Simulation summary

Cu at the Σ3 (112)[1-10] symmetric tilt grain boundary in fcc Ir, substituting on the most compressed Ir site, one solute atom per 0.72 nm² by r2SCAN (remark: this method missed its lab check) → energy change on moving the solute from a substitutional site in bulk Ir to the segregation site 0.11 eV
Ti at the coincidence interface of Ir(111) with Ti-terminated TiN(111), substituting on the most open Ir site, one solute atom per 1.02 nm², matched at 16:13 surface cells, rotated by 13.9°, TiN strained by 0.8% and 0.8% by r2SCAN (remark: not checked against measurements; an idealized interface, with no sites tried inside the TiN) → energy change on moving the solute from a substitutional site in bulk Ir to the segregation site 1.58 eV
Th segregant at the Ta-terminated Ir(111)/WC-type TaN(0001) coincidence interface, one solute atom per 1.02 nm², matched at 16:13 surface cells, rotated by 13.9°, TaN strained by 2.7% and 2.7% by r2SCAN (remark: not checked against measurements; an idealized interface, with no sites tried inside the TaN) → solute segregation energy to the lowest-energy site from a substitutional site in bulk Ir (negative if bound) -0.65 eV